DFT results

r²SCAN gives a neutral O vacancy in V12O29 (C2/m) (O-rich) an energy of formation of 1.76 eV.
vdW-DF-cx gives Nb2CSe2 (P-3m1) a net magnetic moment μ of 0.00 μB/atom.
r2SCAN+U predicts that Zn4Cr3P8O28Se (P1) has a computed energy band gap of 2.50 eV.
r2SCAN+rVV10 gives GaSiO3 (I41/a, No. 88) a computed energy band gap of 3.84 eV.
r²SCAN gives CeIrGa (Pnma) (remark: the magnetic order is undecided) a net magnetic moment μ of 0.08 μB/atom.
GGA-PBEsol gives Ga2Al3O8 (C2/m, No. 12) a maximum local magnetic moment of 0.16 Bohr magnetons, a saturation magnetisation μ_0M_s of 0.09 T, a Fermi-level spin polarization magnitude of 96 % and an energy by which FM order is favored over the best competing order of 6 meV per magnetic atom.
r²SCAN gives Nd5Co2O12 (C2/m, No. 12) (remark: 4f moments left out; the magnetic order is undecided) a net magnetic moment μ of 0.16 μB/atom.
r²SCAN predicts that the (20-1) face of Y15CrO16(O2)8 (Cm, No. 8) has an E_surf of 1.02 J m⁻².
r2SCAN+rVV10 gives Y2InSe (P63/mmc, No. 194) a formation energy of -1.28 eV per atom.
r2SCAN+rVV10 gives the (001) face of orthorhombic zinc monoantimonide (Pbca, No. 61) an E_vac − E_VBM of 4.69 eV.
r2SCAN+rVV10 predicts that LiReO2F4 (P-421m, No. 113) has a formation energy of -2.45 eV per atom.
G0W0 with spin-orbit coupling predicts that CaBi2Te4 (R-3m, No. 166) has a computed energy band gap of 0.59 eV.